According to r2SCAN molecular dynamics, the recoil ejection of CuCl from the surface of (111) surface of copper, initially bare, with 6.1 chlorine atoms added per square nanometer (kick along the outward normal to the group CuCl as a whole with ligands that it shared with its neighbours, which has 9 Cu-Cu and 2 Cl-Cu bonds to the surface and whose Cu lies 1.86 Å below the highest atom, 0.66 nm² cell at 0 K, one trajectory after a recoil of 6.766 eV) has a greatest force pulling the CuCl back of 1.77 eV/Å, a rise of the CuCl at the greatest force of 0.630 Å, an angle of its flight from the normal (as the CuCl comes clear) of 29 degrees, a kinetic energy of its lateral motion (as the CuCl comes clear) of 0.15 eV, a kinetic energy of its rotation and vibration (as the CuCl comes clear) of 0.24 eV and a kinetic energy of the slab (as the CuCl comes clear) of 0.69 eV.
At the HSE06 level, a complex of Al-site Be and Al-site Hf (Be(Al)–Hf(Al)) in wurtzite aluminum nitride [P63mc] (charge -1, spin 1/2, about C1 symmetry, nucleus: Al with 4 N at 1.88 to 1.92 Å, 3.0 Å from the atom with the most spin) (remark: the isotropic part lacks core polarization) shows a principal ²⁷Al hyperfine value (smallest in size) of -3.59 MHz, a principal ²⁷Al hyperfine value (middle in size) of -3.62 MHz and a principal ²⁷Al hyperfine value (largest in size) of 15.3 MHz.
At the PBEsol level, the solute Zn on the (110) surface of Mo [Im-3m] (unreconstructed, with the step along [1-11], on the vicinal (5 4 -1) surface with terraces 11.5 Å wide, one Zn per 8.1 Å of step, with Zn as an adatom on the terrace) (remark: converged only to about 0.04 eV) shows a change in the work function from the clean surface's of -0.16 eV.
According to binary-encounter-Bethe (BEB) theory on G0W0 levels//ωB97X-D3(BJ), gaseous CuI2 (name: copper diiodide) (remark: not checked against measurements) has a total electron-impact ionization cross section at 70 eV of 13.6 Å², a total electron-impact ionization cross section at 100 eV of 12.9 Å², a total electron-impact ionization cross section at 200 eV of 10.3 Å², a total electron-impact ionization cross section at 500 eV of 6.29 Å² and a total electron-impact ionization cross section at 1000 eV of 3.93 Å².
According to rev-vdW-DF2, SiF2N(CH3)2 adsorbed on Si-terminated HfSi(210) (axes b < c < a) has a shortest bond from adsorbate N to surface Hf of 2.39 Å, a shortest bond from adsorbate Si to surface Hf of 2.64 Å, a shortest bond from adsorbate F to surface Hf of 2.46 Å, a C-N bond length within the adsorbate of 1.49 Å, a N-Si bond length within the adsorbate of 1.87 Å and a longest Si-F bond length within the adsorbate of 1.73 Å.
According to G0W0@ωB97X-D3(BJ)//ωB97X-D3(BJ), gaseous CH2FCH2F (name: 1,2-difluoroethane) has a binding energy of occupied level 1 (counted from the highest, with levels of like energy grouped) of 12.8 eV, a binding energy of occupied level 2 (counted from the highest, with levels of like energy grouped) of 13.4 eV, a binding energy of occupied level 3 (counted from the highest, with levels of like energy grouped) of 13.5 eV, a binding energy of occupied level 4 (counted from the highest, with levels of like energy grouped) of 15.0 eV, a binding energy of occupied level 5 (counted from the highest, with levels of like energy grouped) of 16.6 eV and a binding energy of occupied level 6 (counted from the highest, with levels of like energy grouped) of 17.5 eV.
At the r2SCAN+rVV10 on rescaled r2SCAN geometries level, N at a vacancy trap on the Mo sublattice of molybdenum phosphide [P-6m2] (N next to 3 P and 1 Mo, including the vacancy's formation, N taken from N2 gas, removed Mo referred to the pure element) (remark: not checked against measurements) shows a solution energy (without zero-point energy) of 3.87 eV and a solution energy (with zero-point energy from r2SCAN) of 3.89 eV.
At the PBEsol on r2SCAN+rVV10 geometries level, a free film of layered hexagonal (P63/mmc) GaN (bare, from bulk and surface energies alone) (remark: the same calculation in r2SCAN+rVV10 missed its lab check; rough under about 2 nm) shows a thickness below which it is more stable than the wurtzite (P63mc) phase (at that phase's density) of 0.83 nm.
According to r2SCAN, As on Ga's site near the interface of Al2O3 on In0.5Ga0.5As(110) (9.1 Å into the In0.5Ga0.5As from interface 2, the lower (110) face of In0.5Ga0.5As against Al2O3, at a site bonded to 4 As, Fermi level at the VBM of In0.5Ga0.5As, against grey As and α-Ga) (remark: one site in one model; not checked against measurements) has a formation energy (charge +2) of 2.04 eV, a formation energy (charge +1) of 1.97 eV and a formation energy (charge 0) of 2.26 eV.
At the RPBE + transition-state theory with a kT/h prefactor level, a Si dangling bond backed by two O and one Si near the SiO2/Si(111) interface (1.4 Å into the amorphous SiO2 from interface 1, total charge 0, reaction: Si-H → bare Si + H in a nearby bond) (remark: one path at one site in one model; the same calculation in HSE06 missed its lab check) shows a log10 of the zero-point-corrected forward rate per second (at 125 °C) of -27.0 and a log10 of the zero-point-corrected forward rate per second (at 400 °C) of -10.5.
According to HSE06, Ga-site Hg (Hg(Ga)) in beta-gallium oxide [C2/m] (charge 0, spin 1/2, on the Ga site with 6 O at a mean 2.00 Å, about C1 symmetry, nucleus: Hg with 6 O at 2.10 to 2.40 Å, part of the defect and with the most spin) (remark: the isotropic part lacks core polarization) has an isotropic ¹⁹⁹Hg hyperfine coupling a of -1972 MHz and an axial ¹⁹⁹Hg hyperfine coupling b (A∥ = a + 2b) of -156 MHz.
At the HSE06 (partly with r2SCAN force constants) + T-matrix and Boltzmann transport level, a P interstitial (P(i)) in germanium-I (charge -1, no free-carrier scattering, 1e20 defects/cm³) (remark: the same calculation in r2SCAN missed its lab check on dopants that give free carriers; rough, as its electronic state depends on the k-points; rough, as an atom is too loosely held to be harmonic) shows a lattice thermal conductivity at 200 K of 54.3 W/(m K), a lattice thermal conductivity at 400 K of 30.5 W/(m K) and a lattice thermal conductivity at 600 K of 21.5 W/(m K).
According to HSE06, gallium on the aluminum site near the Al2O3/Al0.25Ga0.75N(0001) interface (1.7 Å into the amorphous Al2O3 from interface 1, the Ga face, (0001), of Al0.25Ga0.75N against Al2O3, at a site bonded to 5 O) (remark: one site in one model) has a net spin moment (charge state -1) of 1 μB, a length of the Ga atom's shortest bond, to O (charge state -1) of 1.900 Å, an intrinsic atomic orbital (IAO) charge of the Ga atom (charge state -1) of 0.86 e and a largest Hirshfeld spin of one atom, on Ga (charge state -1) of 0.36 μB.
According to r2SCAN+rVV10, a free-standing (111) film of 6 cation layers cut from polar orthorhombic (Pca21) HfO2 (polar axis c, with 1 × (OH⁻ added on the positive face and H⁺ added on the negative face), doped with 2 Y for Hf and 1 O vacancy per 45 Å² cell, dopants in the outermost cation layer at the polarization's negative face) (remark: not checked against measurements; includes a lasting rearrangement of the host; sensitive to the arrangement of H; the k-mesh can miss a band edge) has an ionisation energy (polarization's positive face) of 6.51 eV, an ionisation energy (polarization's negative face) of 4.96 eV, an electron affinity (polarization's positive face) of 2.69 eV, an electron affinity (polarization's negative face) of 1.13 eV and a theoretical band gap (counting any surface states) of 3.83 eV.
At the LAK on r2SCAN geometries level, an O atom (bonded to 2 In and 2 Zn; to 1 In and 3 Zn without the defect; 3.52 Å from the defect) at an O vacancy holding two H (charge +2; as one H on metal and a hydroxyl; the missing O was bonded to 1 Ga and 3 Zn; nearest metals Zn at 1.9 Å, Zn at 2.0 Å, Zn at 2.3 Å, Ga at 3.1 Å and Zn at 3.4 Å) in amorphous In-Ga-Zn oxide (In:Ga:Zn = 2:1:3) (remark: such values missed their lab check; a learned potential made the glass) shows a quadrupole coupling C_Q of ¹⁷O of 1.88 MHz.
According to r2SCAN+rVV10, one triplet O2 molecule in amorphous phase of TiO2 (at one cell's lowest site, centred 2.49 Å from the nearest atom of the undisturbed glass, closest contact O to O 2.69 Å, at rest) (remark: a learned potential made the glass; the search can miss sites where the gas takes an electron or reacts) has a harmonic wavenumber of the guest with the glass held still (highest mode) of 1610 cm-1, a harmonic wavenumber of the guest with the glass held still (2nd highest mode) of 190 cm-1, a harmonic wavenumber of the guest with the glass held still (3rd highest mode) of 180 cm-1, a harmonic wavenumber of the guest with the glass held still (4th highest mode) of 170 cm-1, a harmonic wavenumber of the guest with the glass held still (5th highest mode) of 160 cm-1 and a harmonic wavenumber of the guest with the glass held still (6th highest mode) of 70 cm-1.
At the ωB97M-V//r2SCAN+rVV10 level, the reaction Hf(acac)* + 3 F* → Hf vacancy + HfF3(acac)(g) at a top Hf atom (originally bonded to 6 F) on HfF4(-111) (1.78 nm² cell) (remark: not checked against measurements) shows a desorption energy of the etch product of 3.53 eV.
According to r2SCAN, a freestanding (101) thin film (t = 1.32 nm) of diplatinum silicide [I4/mmm] (12 atomic layers, both faces Pt-terminated and cut 0.82 Å above the next Si layer, 300 K, current along [1-1-1]) (remark: not checked against measurements) has a ballistic conductance per width of 7.37 G₀/nm, a ballistic conductance per cross-sectional area of 0.434 ×10¹⁵ S/m², a ratio to the bulk's ballistic conductance per area of 0.540 and a ratio to the bulk's conductivity (at the same constant relaxation time) of 0.386.
According to RPBE on rescaled r2SCAN geometries, an additional H atom in a-W2C (mean over cells, without zero-point energy) (remark: not checked against measurements; for H in metallic glasses such barriers are mostly above the measured ones; a learned potential made the glass) has an activation energy of permeation (per atom, from H2 gas) of 0.93 eV and an activation energy of diffusion of 0.86 eV.
According to ωB97M-V//r2SCAN+rVV10, the reaction O-H* + Ni(acac)2 → O-Ni(acac)* + Hacac (first ligand exchange) on OH-terminated α-Al2O3(0001) with a bridging-OH coverage of 15.3 per nm² (1.37 nm² cell) (remark: r2SCAN+rVV10 missed its lab check on barriers; a spin crossing wasn't calculated; a structure isn't fully relaxed) has an activation barrier (from the adsorbed state) of 0.75 eV and an overall barrier (largest rise from any state to a later one, desorption included) of 1.67 eV.
At the r2SCAN+rVV10//rev-vdW-DF2 level, the sublimation In2(C4H11OSi)2(CH2SiMe3)4(s) → In2(C4H11OSi)2(CH2SiMe3)4(g) (C4H11OSi has SMILES C[Si](C)(C)C[O-], CH2SiMe3 has SMILES C[Si](C)(C)[CH2-]) (molecular crystal, space group P-1, 2 formula units per primitive cell, hypothetical packing copied from the Ga analogue) (remark: the same calculation in rev-vdW-DF2 missed its lab check on differences between like compounds) shows a static sublimation energy (no vibrations) of 163.2 kJ/mol and a sublimation enthalpy at 298 K of 159.5 kJ/mol.
At the r2SCAN+rVV10//rev-vdW-DF2 level, MoBr4 on Si-terminated tetragonal MoSi2(112) with 7.3 preadsorbed H atoms per nm² (1.24 nm² cell) (remark: the same calculation in rev-vdW-DF2 missed its lab check on clean surfaces; the surface itself rearranges; the layer rearranges into a higher form than its reference, and a lower one may exist; it may split as it lands) shows a change in adsorption energy from the clean surface (positive if weaker) of 1.16 eV.
At the PBE0-D3(BJ)//ωB97X-D3(BJ) level, the entrance-channel complex of the gas-phase Pt(CH3)2(CO) + N2H4 → Pt(CH3)2(NH2)2(CO) oxidative addition (singlet) (remark: not checked against measurements) shows an enthalpy at 298 K relative to the separated reactants of -117.6 kJ/mol.
According to r2SCAN ΔSCF on r2SCAN+rVV10 geometries, a surface Si atom (bonded to 4 Ni and Si, and to N of the adsorbate; 0.2 Å above the adsorbate-free surface's top heavy atom) beside reacted SiMe3(NHSiMe3) (split into C3H9Si (on Si) and C3H10NSi (on Si)) on clean NiSi(010) surface (indexed in Pnma with b as the shortest axis) (coverage 0.44 per nm²) (remark: its lab check passed, but had no case like this; the thin slab distorts; the surface is metastable, as it has a lower form; other products may be lower) has a core-level Si 2p3/2 binding energy (from the Fermi level, calibrated to one measured line) of 99.57 eV, a core-level Si 2p3/2 binding-energy shift (relative to the substrate's own line) of 0.01 eV, an initial-state part of the Si 2p3/2 shift (relative to the substrate's own line) of -0.20 eV and a final-state (screening) part of the Si 2p3/2 shift (relative to the substrate's own line) of 0.21 eV.
According to rev-vdW-DF2, the reaction Ru(acac)2(CO)2* → Ru(acac)2(CO)* + CO* on Ru(0001) precovered with 5.7 NH per nm² (1.59 nm² cell, acac: acetylacetonate) (remark: this method missed its lab check on clean surfaces' barriers) has an activation barrier from the adsorbed reactant of 0.23 eV.
At the rev-vdW-DF2//r2SCAN+rVV10 level, the etch step (*Si)3SiCl + H2O(g) → (*Si)2SiCl(OH) + *SiH (H2O breaking the Si-Si back bond) on Si(111), with one Cl on each top Si atom (1.15 nm² cell) (remark: not checked against measurements) shows an adsorption energy before reaction (negative if bound) of -0.10 eV and a reaction energy (from the separated reactants to the product) of 0.45 eV.
At the harmonic transition-state theory on RPBE//rev-vdW-DF2 level, AlI3(ad) → AlI2(ad) + I(ad) on Al/Ir-terminated IrAl(110) precovered with PF3 at 2.9 × 10¹⁴ cm⁻² (1.02 nm² cell) (remark: the saddle has no imaginary mode on a rigid slab; the layer rearranges into a higher form than its reference, and a lower one may exist; may be too fast, as any rise to the separated fragments isn't counted) shows a log10 of the reaction probability per collision from the gas (300 °C, if the layer doesn't block it) of -0.9.
At the r2SCAN level, an In atom (bonded to 6 O; 3.38 Å from the defect) (the higher in coupling of 2 such) at an O vacancy (charge 0; the missing O was bonded to 2 In and 1 Ga; nearest metals In at 1.7 Å, Ga at 1.9 Å, In at 2.4 Å, In at 3.4 Å and In at 3.4 Å) in amorphous indium-gallium oxide (2:1 In:Ga) (remark: such values missed their lab check, which had only other elements; a learned potential made the glass; it may ionize in a larger cell) shows a quadrupole coupling C_Q of ¹¹⁵In of 141 MHz and a field-gradient asymmetry η of 0.26.
At the ωB97M-V//ωB97X-D3(BJ) level, the gas-phase reaction Mo(CH2CHCH2)Cp(CO)2 + TiCl4 ⟶ MoCpCl(CO)2 + Ti(CH2CHCH2)Cl3 (remark: not checked against measurements) shows a transition-state enthalpy at 298 K (relative to the separated reactants, singlet path, step 1 of 2) of 124.5 kJ/mol.
At the HSE06 on r2SCAN geometries level, a Ga atom (bonded to 4 O; 3.70 Å from the defect) at an O vacancy (charge +2; the missing O was bonded to 2 Ga and 1 Zn; nearest metals Zn at 2.6 Å, Ga at 2.9 Å, Ga at 3.0 Å, Zn at 3.1 Å and Zn at 3.2 Å) in amorphous mixed oxide of indium, gallium and zinc in the atomic proportions 1:1:2 (remark: such values missed their lab check; a learned potential made the glass; includes a lasting rearrangement of the glass; the sign means little, as η is near 1) shows a quadrupole coupling C_Q of ⁷¹Ga of -22.3 MHz.
According to HSE06 ΔSCF on r2SCAN+rVV10 geometries, a C atom (bonded to O and Ru; one of 2 alike) of intact adsorbed RuCpEt(CO)2 on hydroxyl-covered monoclinic ZrO2(-111) with a bridging OH density of 4.5 × 10¹⁴ cm⁻² (coverage 0.75 per nm²) (remark: not checked against measurements) has a core-level C 1s binding-energy shift (relative to C bonded to O and Ru in gaseous RuCpEt(CO)2) of -0.28 eV.
According to r2SCAN+rVV10, the ligand transfer F* + TiCl4 → Cl* + TiFCl3, which hands Cl to a top La atom (originally bonded to 9 F; already with 2 Cl in place of as many F) on LaF3 surface with (0001) orientation (1.33 nm² cell) (remark: other bonds change too) has a Bader charge of the reacting F atom at the transition state of -0.66 e, a Bader charge of the reacting Ti atom at the transition state of 2.13 e and a Bader charge of the reacting Cl atom at the transition state of -0.74 e.